Computed values

Ti2CO (space group R-3m), N substituting for C, 1 in 7 | DFT (PBEsol) | ΔE_sub: -1.83 eV
WCr2P3 (space group P-6m2), Nb substituting for Cr, 1 in 8 | rVV10 (remark: doubtful: it includes the strain energy of another functional's geometry) | ΔE_sub: -0.48 eV